DFT results

Al<sub>2</sub>O<sub>3</sub>-doped HfO<sub>2</sub> glass (4.2 mol% Al<sub>2</sub>O<sub>3</sub>)
functional: r2SCAN+rVV10
remark: a learned potential made the glass
electronic dielectric constant: 4.25
static dielectric constant: 19.3

amorphous La63Zr16Hf12Ti9 oxide
functional: r2SCAN+rVV10
remark: a learned potential made the glass
electronic dielectric constant: 4.33
static dielectric constant: 25.9

Ta<sub>2</sub>O<sub>5</sub>-SiO<sub>2</sub>-HfO<sub>2</sub> glass (35.2 mol% SiO<sub>2</sub> and 23.9 mol% HfO<sub>2</sub>, balance Ta<sub>2</sub>O<sub>5</sub>)
functional: r2SCAN+rVV10
remark: a learned potential made the glass
electronic dielectric constant: 3.50
static dielectric constant: 12.9

amorphous Ga39Ta33Hf28 oxide
functional: r2SCAN+rVV10
remark: a learned potential made the glass
electronic dielectric constant: 3.98
static dielectric constant: 16.3

TiO<sub>2</sub>-Al<sub>2</sub>O<sub>3</sub>-HfO<sub>2</sub> glass (32.3 mol% HfO<sub>2</sub> and 19.8 mol% Al<sub>2</sub>O<sub>3</sub>, balance TiO<sub>2</sub>)
functional: r2SCAN+rVV10
remark: a learned potential made the glass
electronic dielectric constant: 4.36
static dielectric constant: 18.0

SiO<sub>2</sub>-SrO-K<sub>2</sub>O glass (22.8 mol% SrO and 8.7 mol% K<sub>2</sub>O, balance SiO<sub>2</sub>)
functional: r2SCAN+rVV10
remark: a learned potential made the glass
electronic dielectric constant: 2.40
static dielectric constant: 7.19

In<sub>2</sub>O<sub>3</sub>-MgO glass (26.1 mol% MgO, balance In<sub>2</sub>O<sub>3</sub>)
functional: r2SCAN+rVV10
remark: a learned potential made the glass
electronic dielectric constant: 4.33
static dielectric constant: 14.6

amorphous Mg50Zr50 oxide
functional: r2SCAN+rVV10
remark: a learned potential made the glass
electronic dielectric constant: 3.94
static dielectric constant: 18.8